Simulation summary

| Compound | Symmetry | Case | Functional | Remark | Maximum zone-center phonon frequency (no LO-TO splitting) [1/cm] |
|---|---|---|---|---|---|
| rhombohedral Sr8RuRhO12 | R-3 | - | MACE-MPA-0 (machine-learned potential) | without LO-TO splitting | 548 |
| Hg3Bi3Te5Se | Cm | - | DFT (PBEsol) | without LO-TO splitting | 114 |
| hexagonal NiCu15 | P-6m2 | - | SevenNet-0 (machine-learned potential) | without LO-TO splitting | 240 |
| HfZrS2Te2 | - | 2D sheet, +1% uniaxial strain in its plane, at right angles to a shortest lattice vector | DFT (PBEsol) | without LO-TO splitting | 304 |
| monoclinic Y4CoCuPd | P2/m | - | DFT (PBEsol) | without LO-TO splitting | 189 |
| tetragonal NbIr2Al5 | I4/mmm | - | hybrid DFT (HSE06) | without LO-TO splitting | 395 |
| triclinic C23H11F5O2S2 | P-1 | at 1 GPa | r2SCAN+D3(BJ) | doubtful: the cell isn't fully relaxed; without LO-TO splitting | 3280 |
| tetragonal Li2CdSiTe4 | I-42m | - | DFT (PBEsol) | without LO-TO splitting | 378 |
| rhombohedral C4F6 | R-3m | - | PBEsol+D3(BJ) | without LO-TO splitting | 2341 |
| tetragonal Cs2Sr2PAs | P4mm | - | DFT (PBEsol) | without LO-TO splitting | 190 |
| WNi4Al | F-43m | - | DFT (r2SCAN) | doubtful; without LO-TO splitting | 448 |
| VCo2 | Immm | - | DFT (r2SCAN) | doubtful; without LO-TO splitting | 294 |
| triclinic YBrClI | P-1 | - | DFT (PBEsol) | without LO-TO splitting | 240 |
| CdCrRh2 | P4/mmm | - | PET-OMat-S (machine-learned potential) | without LO-TO splitting | 271 |
| trigonal Cd2ZnS2Se | P3m1 | at 6 GPa | DFT-LDA | without LO-TO splitting | 352 |
| C14H10N2 | P21/c | at 2 GPa | rVV10 | doubtful: the cell may not be fully relaxed; without LO-TO splitting | 3452 |
| rhombohedral In4Al3As4Bi3 | R3m | - | PET-OMAD-S (machine-learned potential) | without LO-TO splitting | 334 |
| MgHgZn2O4 | I-42m | - | MACE-MPA-0 (machine-learned potential) | without LO-TO splitting | 493 |
| tetragonal MnFe3Co3Pt | P4mm | - | DFT-LDA | not the ground state; doubtful; without LO-TO splitting | 282 |
| Au5AgP | P4/mmm | - | PET-OMat-S (machine-learned potential) | without LO-TO splitting | 177 |
| orthorhombic MnZnB | Cmmm | - | DFT (PBEsol) | without LO-TO splitting | 928 |
| orthorhombic Ag2PdO2 | Immm | -1% biaxial strain in the (010) plane | DFT (r2SCAN) | without LO-TO splitting | 480 |
| monoclinic RbAuTeSe2 | C2/c | - | DFT (r2SCAN) | without LO-TO splitting | 230 |
| tetragonal YSc2AlC | P4/mmm | - | DFT (PBEsol) | without LO-TO splitting | 450 |